With r2SCAN+rVV10, we obtain for intermetallic BaMg2Pt(041) (space group Cmcm) an electron work function of 2.9 eV. With r2SCAN+rVV10, we obtain for fluorite-type Sn2Pt(331) (space group Fm-3m) an electron work function of 4.5 eV. With r2SCAN+rVV10, we obtain for the (001) surface of RbLaPt4 (space group Pmma) an electron work function of 2.7 eV. With DFT (r2SCAN), we obtain for intermetallic Li2Ac3Rh7(0001) (space group R-3m) an electron work function of 2.2 eV.